DFT results

Task: estimate the PBEsol ΔSCF on HSE06 geometries result for a C atom (bonded to 4 Si at 1.81 to 1.91 Å; bonded to the added Si; 2.3 Å into the 4H-SiC from the interface) at Si on C's site (charge +2; 2.6 Å into the 4H-SiC from the interface) in a stack of SiO2 layer on the 4H-SiC(11-20) surface (remark: atoms' shifts narrowly missed their lab check; one small model of the interface; includes a wider rearrangement of the stack; atoms move off their sites).
Answer: final-state (screening) part of the C 1s shift (relative to the same atom without the defect) -0.16 eV